Calculated properties

Q: What does HSE06 hybrid DFT give for a threefold-coordinated Si atom (two Si neighbors, one O neighbor, one dangling bond) near the substrate interface in Si(001)/SiO₂/HfO₂ model 2 (0.6 Å above the lower Si(001)/SiO₂ interface, in the Si, interface 4) (remark: one site in one model; shallow levels aren't counted)?
A: The equilibrium charge state at EF = E_VBM of Si is 1 e and the thermodynamically stable charge state for EF at the Si CBM is 0.00 e.

Q: What does HISS give for interstitial hydrogen near the Si(001)/SiO₂ interface (model 2) (1.9 Å into Si from interface 2, 2 Si bonds at q = +1, 1 Si bonds at q = -1) (remark: one site in one model; shallow levels aren't counted)?
A: The equilibrium charge state at EF = E_VBM of Si is 1 e and the thermodynamically stable charge state for EF at the Si CBM is -1 e.

Task: estimate the HISS result for interstitial H near the interface of Si3N4 on Si(001) (7.2 Å into the Si from interface 1, bonded to 2 Si at charge +1, bonded to 1 Si at charge -1) (remark: one site in one model; shallow levels aren't counted).
Answer: equilibrium charge state at EF = E_VBM of Si 1 e and thermodynamically stable charge state for EF at the Si CBM -1 e